First-principles data

Within r2SCAN+rVV10, the reaction Si-N + H2S → Si-SH + H-N of one molecule with one Si-N bond in a-SiCN:H with 39 at.% H (modeled as Si36N22C28H54) (at one 1.75 Å bond picked as typical, with the attacked Si bonded to 1 N and 3 C, and the leaving N to 3 Si at angles of 119° and 143° to the bond, with the molecule beside it, before it reacts) (remark: the glass is a bond-switching model) is found to have an attacked-Si Bader charge of 2.79 e, a q_Bader(leaving N) of -2.32 e, a Bader charge on the S atom of the molecule of -0.06 e and a QTAIM charge of the transferred H atom of 0.06 e.

The reaction Si-O + H2 → Si-H + H-O of one molecule with one Si-O bond in porous organosilica glass (SiCOH) with Me/Si = 2/3 (simulation cell: Si27C18O45H54) (at one 1.63 Å bond picked as typical, with the attacked Si bonded to 3 O and 1 C, and the leaving O to 2 Si at an angle of 133° to the bond, in the product) was studied in r2SCAN+rVV10 (remark: the glass is a bond-switching model), where its attacked-Si Bader charge equals 3.02 e, its q_Bader(leaving O) equals -1.48 e, its QTAIM charge of the molecule's attacking H atom equals -0.67 e and its QTAIM charge of the transferred H atom equals 0.66 e.

The reaction Si-C + H2O → Si-OH + H-C of one molecule with one Si-C bond in hydrogenated amorphous silicon carbide (a-SiC:H, 42 at.% H, Si40C44H60 cell) (at one 1.9 Å bond picked as typical, with the attacked Si bonded to 4 C, and the leaving C to 2 H and 2 Si at angles of 106°, 108° and 109° to the bond, in the product) was studied in r2SCAN+rVV10 (remark: the glass is a bond-switching model), where its attacked-Si Bader charge equals 2.86 e, its q_Bader(leaving C) equals -0.66 e, its Bader charge on the O atom of the molecule equals -1.45 e and its QTAIM charge of the transferred H atom equals 0.03 e.